- monoclinic Ag5 Cu2 In3 [Pm], +3% biaxial strain in the (001) plane: MACE-MPA-0 (machine-learned potential) mean atomic volume 19.8 Å³ per atom
- orthorhombic Al5 Mo1 Ti2 [Pmm2]: PET-OMAD-S (machine-learned potential) mean atomic volume 15.3 Å³ per atom
- cubic O8 Si1 Zr3 [P-43m], +3.6% uniaxial strain along [110]: DFT (PBEsol) mean atomic volume 10.6 Å³ per atom
- NbSnS4 [P2/m]: PBE+D3(BJ) mean atomic volume 21.0 Å³ per atom